First-principles data

ZrNbC2 (P-3m1, No. 164)
functional: PET-OMat-S (machine-learned potential)
ΔEf: -0.73 eV/atom

B4NP2As (P3m1, No. 156), under 10 GPa
functional: r²SCAN
volume per atom: 10.3 Å³ per atom

Ba2Cu4Sn3Bi (P-4m2, No. 115)
functional: HSE
ΔEf: -0.37 eV/atom

LaMnCuP2 (F222, No. 22)
functional: MACE-MPA-0 (machine-learned potential)
bulk modulus B: 81 GPa

AlAsO4 (P21)
functional: HSE
density ρ: 2.959 g/cm3
avg. NN distance rNN: 1.672 Å
observed: AlAsO4 (trigonal, P3121): density = 3.25 g/cm³ (298 K)

Sn2SeTe (Cm, No. 8)
functional: rev-vdW-DF2
computed band-gap energy: 0.30 eV

YTiTaO6 (P-31c, No. 163)
functional: PBE0
computed Eg^dir: 5.911 eV

WIrNi2 (I4/mmm, No. 139)
functional: GGA-PBEsol
volume per atom: 12.6 Å³ per atom

A-type Dy2O3, at the lattice parameters of Pm2O3
functional: PBEsol+SOC
computed band-gap energy: 0.00 eV
observed: unstrained Dy2O3 (Ia-3): band gap = 4.9 eV

Rh3Pt2Ni (C2/m, No. 12)
functional: OFR2
density of electronic states g(E) within roughly 0.2 eV on either side of the Fermi level: 1.584 states/eV per atom
spin polarisation in the vicinity of the Fermi level: -3.61 %
maximum local spin moment: 0.782 μB

Zr2Sn2S5Se3 (P3m1, No. 156), under 2 GPa
functional: TPSSh
computed Eg^dir: 1.870 eV

CoCuIn (I4mm, No. 107), under 8 GPa
functional: BEEF-vdW
volume per atom: 13.8 Å³ per atom

SrZn2YTe4 (P2/m, No. 10)
functional: r2SCAN+SOC
ΔEf: -0.95 eV/atom

TiMo3Si2C6 (P3m1)
functional: MACE-MPA-0 (machine-learned potential)
wavenumber of the lowest-lying optical phonon at the Brillouin zone centre (negative if imaginary): -125.3 cm^-1

MgVN2 (P63/mmc), on the lattice of MgMoN2
functional: GGA-PBEsol
density of electronic states g(E) within roughly 0.2 eV on either side of the Fermi level: 0.371 states/eV per atom
spin polarisation in the vicinity of the Fermi level: -45.85 %
maximum local spin moment: 0.517 μB

Nb2Sn (I4/mmm, No. 139)
functional: PET-MAD-S 1.6 (machine-learned potential)
volume per atom: 19.4 Å³ per atom